PET-MAD-S 1.6 (machine-learned potential) run on GaAuNb₄C₂ [P-6m2] finished: K_0 = 179 GPa
HSE run on Pd₂MgCa₂ [Immm] finished: softest optical mode frequency at q = 0 (negative if unstable) = 91.50 1/cm
r²SCAN run on Pb₂Hg₂TeSe₃ [Fmm2] finished: effective mass of electrons = 0.22 mₑ
DFT-LDA run on Cd₂PbS₂Se [Cmc2₁] finished: computed energy gap = 1.81 eV